Simulation summary

H2 adsorbed on Si-terminated IrSi(011) (axes b < a < c) precovered with 15.3 Si per nm², 1.57 nm² cell
functional: rev-vdW-DF2
remark: a stray imaginary mode, so a lower structure may lie near; the layer is metastable
H–H bond length in the adsorbate: 0.75 angstrom